First-principles data

According to r2SCAN+D3(BJ)-ATM, the (010) surface of Ba4SiCl4 in C2/m (slab thickness = 9.3 Å) has a calculated E_gap of 0.69 eV.
According to DSH, a neutral vacant cadmium site (Va_{Cd}) in ordered Cd0.25Zn0.75O in P21 (32 atoms/cell) has a calculated energy separation between the highest filled and lowest empty states of 1.714 eV, a total spin magnetic moment of the cell of 2 μ_B and a maximum atom-resolved spin moment of 0.768 μ_B.
At the DFT-LDA level, aluminum in I4/mmm shows an electronic DOS in a window of about ±0.4 eV centered on the Fermi energy of 0.409 states/eV per atom.
According to rVV10, a sheet of MgCd2Cl6 in C2/m (3 layers) has a calculated Eg (direct) of 3.566 eV.